Compound; Symmetry; System; Theory; Longest distance from P to its first shell of neighbours [Å]; Mean transverse strain [%]
B2NP; No. 38; -1.5% uniaxial strain along [100]; PBE+D3(BJ); 2.016; 0.242